First-principles data

An In atom (bonded to 5 O; 3.31 Å from the defect) at an O vacancy holding two H (charge +2; as one H on metal and a hydroxyl; the missing O was bonded to 1 Ga and 3 Zn; nearest metals Zn at 1.8 Å, Zn at 1.9 Å, Zn at 2.7 Å, Ga at 3.1 Å and In at 3.4 Å) in glassy InGaZnO₄ was studied in HSE06 on r2SCAN geometries (remark: such values missed their lab check, which had only other elements; a learned potential made the glass; the sign means little, as η is near 1), where its C_Q (e²qQ/h) of ¹¹⁵In equals 101 MHz.